a-WO3, reaction W-O + HF → W-F + H-O of one molecule with one W-O bond, at one 1.69 Å bond picked as typical, with the attacked W bonded to 6 O, and the leaving O to 1 W by r²SCAN+rVV10 (remark: a learned potential made the glass; its cells are open ones, with large voids) → zero-point shift in the energy of the molecular precursor state at the bond (free gas and empty glass as reference) 0.06 eV
a-As2Se3, reaction As-Se + HF → As-F + H-Se of one molecule with one As-Se bond, at one 2.4 Å bond picked as typical, with the attacked As bonded to 3 Se, and the leaving Se to 2 As at an angle of 100° to the bond by r²SCAN+rVV10 (remark: a learned potential made the glass) → zero-point shift in the energy of the molecular precursor state at the bond (free gas and empty glass as reference) 0.04 eV, ZPE correction to ΔE_rxn (relative to the separated gas molecule and glass) 0.00 eV